Simulation summary

* LaMnN₂ in Pmmn, calculated at 600 K: r2SCAN meta-GGA median free path (heat carriers) 9.3 nm, median speed (heat carriers) 3.2 km/s, median lifetime (heat carriers) 3.3 ps